According to r²SCAN+rVV10, the reaction MeSH → CH3S* + H* (by C-H scission, with the H going to the surface's N; MeSH = methanethiol) on pristine (100) surface of TiN (surface cell area 1.16 nm²) (remark: this method missed its lab check on barriers) has an activation barrier from the adsorbed state of 1.23 eV and a ΔE‡ relative to the separated reactants of 0.43 eV.
At the HSE06 at r²SCAN's lattice level, C on Si's site next to Ga on Si's site in α-quartz SiO2 [P3221] (charge 0, C1 symmetry) shows a minimum C-O bond distance at the defect site of 1.230 angstrom.
According to DD-PBE0 on HSE06 geometries, Pt substituting for Ga (PtGa) in indium gallium zinc oxide [P2/m] (Ga and Zn ordered in rows, charge +2, spin 1/2, about C1 symmetry, nucleus: In with 6 O at 2.13 to 2.25 Å, 3.68 Å from the atom with the most spin) (remark: the sign means little, as η is near 1) has an indium-115 quadrupole coupling constant eQV_zz/h of 158 MHz.
At the DFT-PBEsol level, Al_Si at the Σ11 (113)[1-10] symmetric tilt grain boundary in CaF2-type CoSi2 (1 solute atom per 0.94 nm²) (remark: not checked against measurements; the fracture surfaces are metastable) shows a Rice-Wang change in work of separation per solute atom, solute at its most stable site on either fracture surface (negative if embrittling) of 0.16 eV.
According to r²SCAN+rVV10//rev-vdW-DF2, the elementary step NH2* + O* → NH* + OH* on C49-phase TiSi2(021) with Si termination (axis order a < c < b) (remark: the same calculation in rev-vdW-DF2 missed its lab check) has a transition-state energy relative to the separately adsorbed reactants of 0.81 eV.
At the ωB97M-V//ωB97X-D3(BJ) level, the gas-phase dissociation ZrMeF3⁻ → ZrF3⁻ + CH3 (remark: not checked against measurements) shows a 0 K dissociation energy of 2.51 eV.
According to RPBE-D3//r²SCAN+rVV10, OH on NH2/NH-covered amorphous Si3N4 (4.3 and 4.3 per nm², respectively) (coverage 0.86 × 10¹⁴ cm⁻², molecular state) (remark: not checked against measurements; one small patch, and a learned potential made the glass; the surface is metastable, as it has a lower form; a bond of the surface opens) has an electronic adsorption energy ΔE_ads, exothermic negative of -2.78 eV.
According to PBEsol on r²SCAN+rVV10 geometries, a free-standing (001) film of 6 cation layers cut from tetragonal (P42/nmc) ZrO2 (indexed on a 3.6 × 3.6 × 5.2 Å cell, with 1 × (O replaced by 2 Cl) on each face per 26 Å² cell) (remark: not checked against measurements) has a relative energy of the parent bulk polymorph, referenced to bulk monoclinic P21/c of 78.7 meV per cation.
According to harmonic transition-state theory on optB88-vdW//rev-vdW-DF2, formation of NH* and OH* from NH2* and O* on Ni-terminated δ-Ni2Si(100), axes chosen so that b < a < c (remark: the same calculation in rev-vdW-DF2 missed its lab check on barriers) has a log10 of the backward rate constant in site⁻¹ s⁻¹ at 300 °C and unit coverages of 10.8.
At the rev-vdW-DF2 level, ring-opening reaction of cyclo[CCH(O)CCHCHCH]* to adsorbed CCHCHCHCCHO over Mo(111) shows a d_TS(C–C) of the breaking bond of 2.35 angstrom, a modulus of the imaginary harmonic frequency of the transition structure on a rigid slab of 64 cm^-1, a total net Bader charge of the adsorbed species in the TS geometry of -2.16 e and a ZPE correction to the forward barrier of -0.08 eV.
According to r²SCAN-D4/SMD//B3LYP-D4 with no outer waters, the aqueous-phase ligand exchange between [ZrF(OH)3(H2O)2] and HF yielding [ZrF2(OH)2(H2O)2] + H2O (remark: not checked against measurements, and ωB97M-V/SMD's mean absolute error on binding constants is 8.1 log units) has a log K at 25 °C of 11.5.
At the LAK on r²SCAN geometries level, an O atom (bonded to 4 Ga; to 3 Ga without the defect; 2.97 Å from the defect) at interstitial H (charge -1; as a hydroxyl; nearest metals Ga at 2.6 Å, Ga at 2.6 Å, Ga at 2.8 Å, Ga at 2.9 Å and Ga at 3.1 Å) in amorphous Ga2O3 (remark: such values missed their lab check; a learned potential made the glass; metals trap two of the electrons, and in HSE06 such forms are almost never as stable as charge +1; includes a lasting rearrangement of the glass) shows a C_Q(¹⁷O) of 2.66 MHz.
At the r²SCAN-D4//PBE0-D3(BJ) level, the gas-phase reaction TeI2 → TeI + I (remark: spin-orbit coupling is treated only roughly) shows an enthalpy of bond dissociation at 298 K of 147.0 kJ mol⁻¹.
According to ωB97M-V//ωB97X-D3(BJ), the gas-phase dissociative ionization e⁻ + SiMe2(OEt)2 → SiMe2(OEt)⁺ + OEt + 2 e⁻ (remark: not checked against measurements; a structure keeps a stray imaginary mode) has a thermochemical threshold at 0 K of 10.95 eV.
At the r²SCAN+rVV10 level, the reaction SiMe3(NEt2) → C7H18NSi* + H* (by C-H scission; SiMe3(NEt2) = (diethylamino)trimethylsilane) on clean copper (111) surface (surface cell area 0.88 nm²) shows a C–H separation at the saddle point for the bond that breaks of 1.83 angstrom, a TS imaginary frequency (lower bound) of 409 cm^-1 and a zero-point energy correction to the transition-state energy relative to the separated reactants of -0.20 eV.
At the unimolecular rate theory on ωB97M-V//PBE0-D3(BJ) level, gaseous AlF (10 Pa diluted in 100 Pa N2) (remark: this method missed its lab check on main-group rates) shows a log10 of an upper bound on the total one-step unimolecular decomposition rate in s⁻¹ at 100 °C of -87.6, a log10 of an upper bound on the total one-step unimolecular decomposition rate in s⁻¹ at 200 °C of -67.6, a log10 of an upper bound on the total one-step unimolecular decomposition rate in s⁻¹ at 300 °C of -54.7 and a log10 of an upper bound on the total one-step unimolecular decomposition rate in s⁻¹ at 400 °C of -45.6.